Computed values

* cobalt nickel boride (CoNiB2) (space group #26): r²SCAN Ni–neighbour distance averaged over the 7 closest atoms 2.125 Å